formula & space group & case & method & remark & result & observed \\
\hline
rhombohedral AgAl & R-3m & (0001) biaxial strain, ε_∥ = +2.4%, ε_⊥ = 0 & DFT-LDA & - & D(E) averaged from about 0.2 eV below to about 0.2 eV above E_F 0.339 states/eV per atom; average band velocity magnitude at E_F 10.47 10⁵ m/s; energy relative to the unstrained structure 13.03 meV atom⁻¹; mean in-plane normal stress in the tension-positive convention 5.186 GPa & - \\
cubic MoGe & P2₁3 & constrained to the RuGe lattice & DFT (PBE) & - & D(E) averaged from about 0.2 eV below to about 0.2 eV above E_F 0.701 states/eV per atom & - \\
monoclinic WGeSi & Cm & (001) plane strained biaxially by +1% & DFT-LDA & - & D(E) averaged from about 0.2 eV below to about 0.2 eV above E_F 0.207 states/eV per atom & - \\
cubic ordered Si₀.₅Sn₀.₅ & Pm-3m & - & SCAN & - & D(E) averaged from about 0.2 eV below to about 0.2 eV above E_F 0.502 states/eV per atom; average band velocity magnitude at E_F 15.35 10⁵ m/s & - \\
monoclinic Ni₃Sn₂Bi₂ & Cm & +3% uniaxial deformation along [100] & DFT (PBE) & - & D(E) averaged from about 0.2 eV below to about 0.2 eV above E_F 0.529 states/eV per atom; energy relative to the unstrained structure 5.504 meV atom⁻¹; axial stress under uniaxial loading (tensile positive) 2.717 GPa & - \\
Zr2CS MAX phase & P63/mmc & - & DFT (PBE) & - & D(E) averaged from about 0.2 eV below to about 0.2 eV above E_F 0.205 states/eV per atom & - \\
cubic V₃Si & - & (001) plane strained biaxially by +3% & DFT (PBEsol) & - & D(E) averaged from about 0.2 eV below to about 0.2 eV above E_F 1.257 states/eV per atom; energy relative to the unstrained structure 17.89 meV atom⁻¹; mean in-plane normal stress in the tension-positive convention 9.041 GPa & - \\
C15 CaPd2 & Fd-3m & - & DFT (PBE) & - & D(E) averaged from about 0.2 eV below to about 0.2 eV above E_F 0.557 states/eV per atom & - \\
Al & Fm-3m & at 16 GPa & DFT (PBEsol) & - & D(E) averaged from about 0.2 eV below to about 0.2 eV above E_F 0.342 states/eV per atom; average band velocity magnitude at E_F 14.76 10⁵ m/s & - \\
rhombohedral GaBi & R-3m & - & DFT (PBE) & - & D(E) averaged from about 0.2 eV below to about 0.2 eV above E_F 0.530 states/eV per atom & - \\
HfWO4 & P4/mmm & +1.5% uniaxial strain along [001], other dimensions held & DFT (PBEsol) & - & D(E) averaged from about 0.2 eV below to about 0.2 eV above E_F 0.774 states/eV per atom; energy relative to the unstrained structure 3.694 meV atom⁻¹; axial stress under uniaxial loading (tensile positive) 7.998 GPa & - \\
cubic CoFe & Pm-3m & - & r2SCAN meta-GGA & - & D(E) averaged from about 0.2 eV below to about 0.2 eV above E_F 0.276 states/eV per atom; spin polarisation near the Fermi level -3.20 %; maximum site-projected spin moment 3.172 Bohr magnetons & ordered moment 3.05 μB (ordered CsCl type, for Fe, approximate) \\
CuSe & - & two-dimensional structure & r2SCAN meta-GGA & - & D(E) averaged from about 0.2 eV below to about 0.2 eV above E_F 0.677 states/eV per atom & - \\
tetragonal MoSiC₂ & P-4m2 & - & DFT (PBE) & - & D(E) averaged from about 0.2 eV below to about 0.2 eV above E_F 0.694 states/eV per atom; average band velocity magnitude at E_F 3.792 10⁵ m/s; intraband plasma frequency ω_p (isotropic average) 5.290 eV; intraband plasma energy for polarisation parallel to the basal plane 5.527 eV; ħω_p,c 4.782 eV; product of resistivity and electron mean free path, averaged over directions 8.093 10⁻¹⁶ Ω m² & - \\
TiZr2NbSi4 & Pmmm & - & DFT (PBEsol) & - & D(E) averaged from about 0.2 eV below to about 0.2 eV above E_F 0.529 states/eV per atom & - \\
tetragonal EuPdPtAs₂ & P4/nmm & - & WC & doubtful & D(E) averaged from about 0.2 eV below to about 0.2 eV above E_F 0.915 states/eV per atom; spin polarisation near the Fermi level 48.75 % & - \\